Calculated properties

Crystal  Case  Functional  Remark  log₁₀ of the upper-bound high-pressure-limit rate coefficient in s⁻¹ at 200 °C  log₁₀ of the upper-bound high-pressure-limit rate coefficient in s⁻¹ at 300 °C  log₁₀ of the upper-bound high-pressure-limit rate coefficient in s⁻¹ at 400 °C
gas-phase reaction PF4 → PF3 + F  -  a collision-limit estimate on r2SCAN-D4//PBE0-D3(BJ)  not checked against measurements  -12.5  -7.4  -3.9
the gas-phase reaction Fe(C5Me5)2 → Fe(C5Me5) + C5Me5  -  a collision-limit estimate on ωB97M-V//PBE0-D3(BJ)  not checked against measurements; the functionals disagree widely  -24.2  -15.8  -10.0
gas-phase reaction GaMe2(iPr-amd) → GaMe2 + iPr-amd  iPr-amd: N,N'-diisopropylacetamidinato  a collision-limit estimate on PBE0-D3(BJ)  not checked against measurements  -24.2  -16.4  -11.0
gas-phase reaction Hf(NHtBu)(OMe)3 → Hf(OMe)3 + NHtBu  -  a collision-limit estimate on ωB97M-V//PBE0-D3(BJ)  not checked against measurements  -23.8  -15.8  -10.2